Computed values

* Pt2Ni6Fe (space group #12): r2SCAN E_f -0.09 eV/atom
* Rh2Sb (space group #62): r2SCAN E_f -0.37 eV/atom
* Sc3CoAl3Sn2 (space group P-62m): r2SCAN E_f -0.59 eV/atom
* CrSn3Se6 (space group R3): r2SCAN+rVV10 E_f -0.45 eV/atom